{"formula": "GeSiO4", "sg": "No. 18", "case": "(010) surface, film thickness 7.0 Å", "xc": "DFT-PBE", "conduction band minimum below the vacuum level [eV]": 4.47}
{"formula": "CrSBr", "sg": "No. 59", "case": "2D form, 2 monolayers", "xc": "DFT (LDA)", "conduction band minimum below the vacuum level [eV]": 5.64}
{"formula": "Al2PAs", "sg": "No. 160", "case": "(11-20) surface, film thickness 9.9 Å", "xc": "rev-vdW-DF2", "conduction band minimum below the vacuum level [eV]": 4.80}
{"formula": "PbCdSSe", "sg": "No. 160", "case": "(11-20) surface, film thickness 6.1 Å", "xc": "DFT-PBEsol", "conduction band minimum below the vacuum level [eV]": 3.19}
{"formula": "Pb2SnS2Se", "sg": "P3m1", "case": "(11-20) surface, 8.5 Å film", "xc": "DFT (r2SCAN)", "conduction band minimum below the vacuum level [eV]": 3.32}
{"formula": "WMoS3Te", "case": "2D form", "xc": "DFT (r2SCAN)", "remark": "doubtful", "conduction band minimum below the vacuum level [eV]": 4.46}
{"formula": "vanadium chloride VCl3", "sg": "No. 148", "case": "2D form, 2 monolayers", "xc": "r2SCAN+rVV10", "conduction band minimum below the vacuum level [eV]": 6.04}
{"formula": "SnSSe", "sg": "P3m1", "case": "sheet, 5 layers", "xc": "DFT (LDA)", "remark": "doubtful", "conduction band minimum below the vacuum level [eV]": 5.81}
{"formula": "BiSbS3", "sg": "No. 8", "case": "2D form, 3 monolayers", "xc": "r2SCAN+rVV10", "remark": "doubtful", "conduction band minimum below the vacuum level [eV]": 5.44}
{"formula": "SiGe", "sg": "No. 51", "case": "(100) surface, 9.8 Å film with H-terminated surfaces", "xc": "HSEsol", "conduction band minimum below the vacuum level [eV]": 3.29}
{"formula": "gallium aluminum oxide GaAl3O6", "sg": "No. 148", "case": "(11-20) surface, film thickness 9.7 Å", "xc": "DFT-PBEsol", "conduction band minimum below the vacuum level [eV]": 4.27}
{"formula": "magnesium tin oxide Mg2SnO4", "sg": "No. 55", "case": "(010) surface, film thickness 14.7 Å", "xc": "DFT-PBE", "conduction band minimum below the vacuum level [eV]": 3.90}